DFT results

Within r2SCAN+rVV10, the reaction Si-H* + AlCl3 → Si-AlCl2* + HCl (ligand exchange on a hydrogen-ended surface) on Si(111), with one H on each top Si atom (1.15 nm² cell) is found to have a ZPE contribution to E_a (from the adsorbed state) of -0.08 eV, a change in zero-point energy from the separated reactants to the transition state of -0.08 eV, a change in zero-point energy upon adsorption, before any reaction of 0.00 eV and a ΔZPVE from isolated reactants to isolated products of -0.05 eV.
The etch step (*O)2SiF2 + H2(g) → (*O)SiHF2 + *OH (H2 breaking the Si-O back bond; once the site has reacted with 1 HF) on (101) surface of α-cristobalite SiO₂ with a single-silanol density of 4.9 nm⁻² (cell area 1.63 nm²) was studied in r2SCAN+rVV10, where its zero-point vibrational energy (ZPVE) correction to the barrier height from the adsorbed state equals 0.08 eV, its ΔE_ZPE of the transition state vs. separated reactants equals 0.14 eV, its ΔE_ZPE of adsorption into the pre-reaction state equals 0.06 eV and its ΔZPE_rxn (separated reactants → product) equals 0.23 eV.
The etch step *RuOCl2 + *Cl → RuOCl3(g) (the Ru is an adatom, and takes Cl from the terrace) on Ru(0001) with 4.0 Cl per nm² on its terrace (1.01 nm² cell) was studied in r2SCAN+rVV10 (remark: the saddle may be that of another motion), where its ZPE correction to the activation energy equals -0.01 eV.
Within r2SCAN+rVV10, the reaction SnH3* → SnH* + H2(g) (elimination from an adsorbed fragment; the group's H leaves with one of its own H atoms) at the two atoms of one dimer (Ge-SnH3 and Ge-H) on otherwise H-covered Si(001) with a (2×1) reconstruction (2.36 nm² supercell) (remark: the surface rearranged as it relaxed) is found to have a zero-point energy correction to the activation energy of -0.08 eV and a zero-point energy correction to the reaction energy to the separated products of -0.11 eV.
The reaction Ge2H6(g) → GeH3* + GeH3* (dissociative adsorption; GeH3 goes to the Ga atom and GeH3 to the Si atom) at the two atoms of one dimer (bare Si and bare Ga) on otherwise H-covered Si(001)-2×1 (2.36 nm² cell) was studied in r2SCAN+rVV10, where its ZPE(TS) − ZPE(adsorbed state) equals -0.08 eV, its ΔE_ZPE of the TS with respect to the separated reactants equals -0.06 eV, its ZPE(adsorbed state before reaction) − ZPE(separated reactants) equals 0.02 eV and its change in zero-point energy from the separated reactants to the product equals -0.02 eV.
Within r2SCAN+rVV10, the etch step (*N)2(*NH)SiF + HF(g) → (*N)(*NH)SiF2 + *NH (HF breaking the Si-N back bond (to *N)) on (0001)-oriented β-Si₃N₄ covered by OH and NH species at respective areal densities of 6.0 and 6.0 per nm² (cell area 1.50 nm²) (remark: the saddle may be that of another motion; the surface is metastable, as it has a lower form) is found to have a zero-point vibrational energy (ZPVE) correction to the barrier height from the adsorbed state of 0.03 eV and a ΔE_ZPE of the transition state vs. separated reactants of 0.11 eV.
Within r2SCAN+rVV10, the reaction NH2* + H* → NH3(g) (recombinative desorption) at two neighbouring top atoms (Sc-NH2 and Ga-H) on otherwise hydrogen-covered GaN(0001) surface (0.75 ML H coverage, 1.05 nm² surface cell) (remark: the surface rearranged as it relaxed) is found to have a zero-point energy correction to the activation energy of -0.10 eV and a zero-point energy correction to the reaction energy to the separated products of -0.01 eV.
The etch step HBr(g) → Br (on 1 Zr) + H (on 1 O) (HBr splitting its H-Br bond, starting over Zr and O) on fluorinated monoclinic ZrO2(-111), with 18.0 F per nm² (cell area 1.33 nm²) was studied in r2SCAN+rVV10 (remark: the surface is metastable, as it has a lower form), where its zero-point vibrational energy (ZPVE) correction to the barrier height from the adsorbed state equals 0.06 eV, its ΔE_ZPE of the transition state vs. separated reactants equals 0.10 eV and its ΔE_ZPE of adsorption into the pre-reaction state equals 0.04 eV.
The reaction Ge2H6(g) + H* → GeH3* + GeH4(g) (exchange with a surface group; the molecule's Ge atom gives one of its own H atoms to the leaving group, and takes the surface's) at a surface Ge atom on H-passivated Ge(110) (1.36 nm² supercell) was studied in r2SCAN+rVV10, where its ZPE(TS) − ZPE(adsorbed state) equals -0.08 eV, its ΔE_ZPE of the TS with respect to the separated reactants equals -0.07 eV, its ZPE(adsorbed state before reaction) − ZPE(separated reactants) equals 0.02 eV and its difference in zero-point energy between the separated products and the separated reactants (products minus reactants) equals -0.01 eV.
The reaction PH3(g) → PH2* + H* (dissociative adsorption) at two neighbouring atoms of a step's edge (bare C and bare C) on otherwise hydrogen-covered (0001) face of 4H-SiC with bilayer steps (2.62 nm² supercell) was studied in r2SCAN+rVV10, where its ZPE(TS) − ZPE(adsorbed state) equals -0.08 eV, its ΔE_ZPE of the TS with respect to the separated reactants equals 0.08 eV, its ZPE(adsorbed state before reaction) − ZPE(separated reactants) equals 0.17 eV and its change in zero-point energy from the separated reactants to the product equals 0.19 eV.
The reaction O-H* + SiMe3(NEt2) → O-SiMe3* + HNEt2 (first ligand exchange) on hydroxylated monoclinic HfO2(-111), with 2.3 terminal OH and 2.3 bridging OH per nm² (1.31 nm² cell) was studied in r2SCAN+rVV10, where its ZPE(TS) − ZPE(adsorbed state) equals 0.03 eV, its ΔE_ZPE of the TS with respect to the separated reactants equals 0.02 eV, its ZPE(adsorbed state before reaction) − ZPE(separated reactants) equals 0.00 eV and its difference in zero-point energy between the separated products and the separated reactants (products minus reactants) equals 0.04 eV.